DFT results

Compound; Space group; Theory; Magnetic moment per atom [μ_B/atom]
V₂Ir₅Mn; Amm2; BEEF-vdW; 0.23